Computed values

crystal & space group & method & remark & result \\
\hline
KNa$_2$AsO$_4$ & No. 121 & r2SCAN & doubtful & orientationally averaged effective hole mass (harmonic average) 4.404 m_e \\
Sb₄SiSnZn₂ & I-4, no. 82 & PBEsol & doubtful: the gap is so narrow that the bands may be inverted & orientationally averaged effective hole mass (harmonic average) 0.042 m_e \\
Pb$_3$CdS$_2$Se$_2$ & No. 166 & TASK & - & orientationally averaged effective hole mass (harmonic average) 0.328 m_e \\
AlNbO$_4$ & No. 216 & r2SCAN-L & doubtful & orientationally averaged effective hole mass (harmonic average) 2.380 m_e \\
K$_4$SiGeAs$_4$ & No. 23 & rev-vdW-DF2 & - & orientationally averaged effective hole mass (harmonic average) 0.874 m_e; G$_{Hill}$ 10.09 GPa; VRH Young's modulus 26.35 GPa; maximum zone-centre vibrational frequency of the computational cell 359.6 1/cm; mixing energy relative to K$_2$SiAs$_2$ and K$_2$GeAs$_2$ in the Ibam structure 0.771 meV atom⁻¹; Poisson's ratio from the Hill-averaged bulk and shear moduli 0.306 \\
CaCd2Al2Se6 & P1 & WC & - & orientationally averaged effective hole mass (harmonic average) 1.222 m_e \\
BaMgH$_2$O$_2$At$_2$ & No. 8 & r2SCAN & - & orientationally averaged effective hole mass (harmonic average) 0.932 m_e \\
YScIn2N4 & P2/m & PBEsol & doubtful & orientationally averaged effective hole mass (harmonic average) 0.414 m_e \\
Zn$_2$SnGeN$_4$ & No. 7 & TM & - & orientationally averaged effective hole mass (harmonic average) 0.360 m_e \\
CsRbLiSb & No. 11 & SCAN+rVV10 & doubtful & orientationally averaged effective hole mass (harmonic average) 2.033 m_e \\
Li$_2$CdPbBr$_6$ & No. 146 & LDA & - & orientationally averaged effective hole mass (harmonic average) 1.312 m_e \\
Cd$_2$HgZn$_3$Te$_6$ & No. 156 & r2SCAN+SOC & - & orientationally averaged effective hole mass (harmonic average) 0.153 m_e \\
Al$_3$PAsSb & No. 21 & PBEsol & - & orientationally averaged effective hole mass (harmonic average) 0.241 m_e; G$_{Hill}$ 36.37 GPa; VRH Young's modulus 92.81 GPa; Poisson's ratio from the Hill-averaged bulk and shear moduli 0.276; empirically predicted hardness H$_V$ 5.492 GPa \\
RbSnInBr$_2$Cl$_4$ & No. 5 & HISS & doubtful & orientationally averaged effective hole mass (harmonic average) 3.469 m_e \\
NbS$_2$H & No. 160 & r2SCAN+D3(BJ) & - & orientationally averaged effective hole mass (harmonic average) 0.932 m_e \\
SnSi4O9 & C2 & AK13 & doubtful & orientationally averaged effective hole mass (harmonic average) 3.391 m_e \\